DFT results

## Si vacancy with added 4 H near the interface of SiO2 on the polar faces of 4H-SiC, 0.7 Å from the SiO2/4H-SiC(0001) Si-face interface (interface 1), on the 4H-SiC side
r2SCAN results
remark: one site in one model; one charge is only metastable; the defect moves or rebonds away from this site; includes a wider rearrangement of the stack; its depth differs with its charge; a broken-symmetry spin state; the same calculation in HSE06 missed its lab check
transition level above valence band of 4H-SiC (+3/+2): -1.90 eV